Computed values

- La2YThN4 (lanthanum yttrium thorium nitride) [No. 74]: r2SCAN E_surf for the lowest-energy termination of the most easily formed face 0.87 J/m^2, work function ϕ of the energetically favoured termination of the easiest-to-form crystal face 1.44 eV
- rock salt lanthanum monotelluride: r²SCAN+rVV10 E_surf for the lowest-energy termination of the most easily formed face 0.58 J/m^2, work function ϕ of the energetically favoured termination of the easiest-to-form crystal face 3.00 eV
- Cs3Y15Sn4Se14 (cesium yttrium tin selenide) [No. 2]: r2SCAN E_surf for the lowest-energy termination of the most easily formed face 0.26 J/m^2
- Ca4Mg5Rh2O4 (calcium magnesium rhodium oxide) [No. 139]: r²SCAN+rVV10 E_surf for the lowest-energy termination of the most easily formed face 0.49 J/m^2, work function ϕ of the energetically favoured termination of the easiest-to-form crystal face 3.37 eV
- W-Fe-Al compound W8Fe2Al [No. 65]: r2SCAN E_surf for the lowest-energy termination of the most easily formed face 1.79 J/m^2, work function ϕ of the energetically favoured termination of the easiest-to-form crystal face 4.43 eV, proportion of aluminum on the lowest-energy crystal face as viewed from above 54 %
- CsZr2OTe2 [P4/mmm]: r²SCAN+rVV10 E_surf for the lowest-energy termination of the most easily formed face 0.36 J/m^2, work function ϕ of the energetically favoured termination of the easiest-to-form crystal face 1.20 eV
- BaMn3Co8Ge3As2 [No. 123]: r2SCAN E_surf for the lowest-energy termination of the most easily formed face 0.68 J/m^2, work function ϕ of the energetically favoured termination of the easiest-to-form crystal face 1.28 eV
- Sc3ON2 [No. 194]: r2SCAN E_surf for the lowest-energy termination of the most easily formed face 1.90 J/m^2, work function ϕ of the energetically favoured termination of the easiest-to-form crystal face 3.73 eV
- Ho14Si4As13 [No. 164], element: Si: r2SCAN E_surf for the lowest-energy termination of the most easily formed face 0.68 J/m^2, work function ϕ of the energetically favoured termination of the easiest-to-form crystal face 4.84 eV, proportion of silicon on the lowest-energy crystal face as viewed from above 85 %
- BaPaN2 (barium protactinium nitride) [No. 194]: r²SCAN+rVV10 E_surf for the lowest-energy termination of the most easily formed face 0.81 J/m^2, work function ϕ of the energetically favoured termination of the easiest-to-form crystal face 3.32 eV
- Ba3Sr2Sc4NbO13 [No. 10]: r2SCAN E_surf for the lowest-energy termination of the most easily formed face 0.64 J/m^2
- Ac2GaN2 (actinium gallium nitride) [No. 63]: r2SCAN E_surf for the lowest-energy termination of the most easily formed face 0.61 J/m^2, work function ϕ of the energetically favoured termination of the easiest-to-form crystal face 1.61 eV